Simulation summary

When ZnSc6Se2 (space group P-62m) (at the lattice parameters of Sc6ZnTe2) is calculated with DFT (r2SCAN), the mean distance to the nearest neighbour is 2.900 Å and the mean distance from the Se site to its 9 nearest neighbours is 3.017 Å.
We ran DFT (r2SCAN) on TaCoAg (space group Cmcm) (+1.6% uniaxial strain along [010], other dimensions held) and found that its mean distance to the nearest neighbour is 2.529 Å, its shortest distance from Ag to its first shell of neighbours is 2.578 Å and its longest distance from Ag to its first shell of neighbours is 3.394 Å.
We ran HSE06+D3 on Sn2ZrHfS8 (space group P2/m) (+2.25% [100]/[010] shear strain) and found that its mean distance to the nearest neighbour is 2.527 Å, its shortest distance from S to its first shell of neighbours is 2.521 Å and its longest distance from S to its first shell of neighbours is 2.607 Å.
We ran DFT (PBEsol) on Fe17La2 (space group R-3m) ((0001) biaxial strain, ε∥ = +2%, ε⊥ = 0) and found that its mean distance to the nearest neighbour is 2.467 Å, its shortest distance from Fe to its first shell of neighbours is 2.348 Å and its longest distance from Fe to its first shell of neighbours is 2.682 Å.
We ran DFT (r2SCAN) on Ti2YB2 (space group I4/mmm) (at the lattice parameters of LaTi2B2) and found that its mean distance to the nearest neighbour is 2.494 Å and its mean distance from the Y site to its 16 nearest neighbours is 3.294 Å.
When Hg2Cd4S3Se3 (space group P3m1) (on the lattice of Hg2Zn4S3Se3) is calculated with hybrid DFT (HSE06), the mean distance to the nearest neighbour is 2.462 Å and the mean distance from the Cd site to its 4 nearest neighbours is 2.485 Å.
We ran DFT (r2SCAN) on AuCo5 (space group Cmmm) (at the lattice parameters of Pd5Au) and found that its mean distance to the nearest neighbour is 2.713 Å and its mean distance from the Co site to its 12 nearest neighbours is 2.786 Å.
When selenium (Se) (space group C2221) (-3% [010] uniaxial strain, lateral dimensions fixed) is calculated with rev-vdW-DF2, the mean distance to the nearest neighbour is 2.310 Å, the shortest distance from Se to its first shell of neighbours is 2.310 Å and the longest distance from Se to its first shell of neighbours is 2.513 Å.
When Zn6HgCdTe8 (space group Cm) (+3% [010] uniaxial strain, lateral dimensions fixed) is calculated with DFT (r2SCAN), the mean distance to the nearest neighbour is 2.687 Å, the shortest distance from Cd to its first shell of neighbours is 2.798 Å and the longest distance from Cd to its first shell of neighbours is 2.839 Å.
When Au2InSeS2 (space group Cc) (on the lattice of Cu2InSeS2) is calculated with DFT (r2SCAN), the mean distance to the nearest neighbour is 2.363 Å and the mean distance from the Au site to its 4 nearest neighbours is 2.552 Å.
When Hf3VS4Te4 (space group P3m1) (+2.4% [11-20]/[0001] shear strain) is calculated with r2SCAN+rVV10 (remark: doubtful: the cells may differ in a second way, such as a distortion that only some of them made, so their differences needn't come from the stated change), the mean distance to the nearest neighbour is 2.639 Å.
We ran DFT (r2SCAN) on NbRb2Cl6 (space group Fm-3m) (at the lattice parameters of Rb2NbBr6) and found that its mean distance to the nearest neighbour is 2.723 Å and its mean distance from the Cl site to its first shell of neighbours is 2.427 Å.
We ran DFT (PBEsol) on Al3Pu (space group R-3m) (+3.6% [11-20] uniaxial strain, lateral dimensions fixed) (remark: not the ground state) and found that its mean distance to the nearest neighbour is 2.899 Å, its shortest distance from Pu to its first shell of neighbours is 2.981 Å and its longest distance from Pu to its first shell of neighbours is 3.138 Å.
We ran DFT (r2SCAN) on AsAl3N3Sb (space group Cm) (at the lattice parameters of InAl3N3Sb) and found that its mean distance to the nearest neighbour is 1.973 Å and its mean distance from the As site to its 3 nearest neighbours is 2.431 Å.
We ran DFT (PBEsol) on SrCuF6 (space group C2/m) (on the lattice of CaCuF6) and found that its mean distance to the nearest neighbour is 1.915 Å and its mean distance from the Sr site to its 10 nearest neighbours is 2.521 Å.
When SnAgRhHf (space group F-43m) (at the lattice parameters of TiRhAgSn) is calculated with DFT (r2SCAN), the mean distance to the nearest neighbour is 2.792 Å and the mean distance from the Hf site to its 8 nearest neighbours is 2.792 Å.